* Nb<sub>10</sub>MnRe [I4/mmm]: MACE-MPA-0 (machine-learned potential) volume 17.3 A^3/atom
* TiV<sub>4</sub>W [F-43m], (001) biaxial strain, ε = -2%: PBEsol+DMFT largest long-lived d-shell local moment in the paramagnetic state 0.198 Bohr magnetons, largest instantaneous d-shell magnetic moment 1.861 Bohr magnetons, quasiparticle mass enhancement 1/Z 1.183
* AlGaS2 [Cm]: SG4 (remark: doubtful: it includes the strain energy of another functional's geometry) ΔE<sub>f</sub> -0.68 eV per atom
* Li<sub>2</sub>Ga [Cmcm], +2% [010] uniaxial strain: r²SCAN (remark: without LO-TO splitting) top zone-centre optical mode 416 cm-1
* MoNi<sub>2</sub> [P6/mmm]: LDA volume 11.6 A^3/atom
* Nb6Cr [C2/m]: PBEsol (remark: without LO-TO splitting) top zone-centre optical mode 235 cm-1
* LuNiCuZn [R3m]: r²SCAN ab-plane ρ × λ 7.929 10⁻¹⁶ Ω m², ρλ figure of merit for c-axis transport 16.33 10⁻¹⁶ Ω m²
* Hf3SnO8 [P-43m]: AM05 calculated E<sub>g</sub>^dir 4.044 eV
* WNb [Fd-3m]: RPA@r2SCAN ΔE<sub>f</sub> -0.06 eV per atom
* Ba<sub>4</sub>SnGe<sub>3</sub>O<sub>12</sub> [P1]: r2SCAN+D3(BJ)-ATM electron effective mass m* 0.55 m_e
* CaMg<sub>3</sub> [P6<sub>3</sub>/mmc]: PET-OMAD-S (machine-learned potential) (remark: without LO-TO splitting) top zone-centre optical mode 222 cm-1
* zinc blende InP, +2.4% [110] uniaxial strain: OFR2 calculated energy gap 0.61 eV [observed: unstrained InP (cubic (-43m), F-43m): band gap 1.35 eV]